Task: estimate the r²SCAN+D3(BJ) result for monoclinic Zr<sub>4</sub>S<sub>3</sub>Se<sub>4</sub>Te [Cm].
Answer: ⟨d<sub>NN</sub>⟩ (Zr site, 6-fold coordination) 2.689 Å

Task: estimate the PBEsol result for B20 CoSi.
Answer: atomic volume 10.6 Å³/atom

Q: What does SevenNet-0 (machine-learned potential) give for orthorhombic LiMg<sub>14</sub>Sn [Amm2]?
A: The atomic volume is 22.6 Å³/atom.

Task: estimate the r²SCAN result for tetragonal Zr<sub>2</sub>N<sub>2</sub>O [I4/mmm].
Answer: atomic volume 17.8 Å³/atom